* a free-standing (110) film of 8 cation layers cut from polar orthorhombic (Pca21) HfO2, polar axis c, with 3 H2O taken up on each face per 36 Å² cell: r²SCAN+rVV10 (remark: not checked against measurements) ⟨q_Bader⟩ of cations in cation layer 1 (surface layer = 1, average of both faces) 2.68 e, ⟨q_Bader⟩ of cations in cation layer 2 (surface layer = 1, average of both faces) 2.66 e, ⟨q_Bader⟩ of cations in cation layer 3 (surface layer = 1, average of both faces) 2.66 e, ⟨q_Bader⟩ of cations in cation layer 4 (surface layer = 1, average of both faces) 2.66 e
* isolated slab with 5 metal-atom layers built from bulk P21/c Hf0.5Zr0.5O2 in the (-111) orientation, Hf and Zr ordered on alternate planes, bare slab biaxially strained by -1.5%: r²SCAN+rVV10 (remark: not checked against measurements) mean Bader charge of the cations in cation layer 1 from the higher-vacuum-level face 2.63 e, mean Bader charge of the cations in cation layer 2 from the higher-vacuum-level face 2.66 e, mean Bader charge of the cations in cation layer 3 from the higher-vacuum-level face 2.66 e, mean Bader charge of the cations in cation layer 4 from the higher-vacuum-level face 2.66 e, mean Bader charge of the cations in cation layer 5 from the higher-vacuum-level face 2.62 e